Formula  Case  Method  Mean Bader charge on Ca atoms [e]  Mean Bader charge on Zr atoms [e]  Mean Bader charge on O atoms [e]
Ca-doped monoclinic ZrO$_2$ (P21/c) with Ca on 3.12% of cation sites and charge-compensating vacancies on 1.56% of O sites  in-plane lattice fixed to the polar phase's (001) plane at +3% biaxial strain, most stable orientation of this phase, one Zr$_{31}$CaO$_{63}$ special quasirandom structure  r2SCAN+rVV10  1.58  2.68  -1.34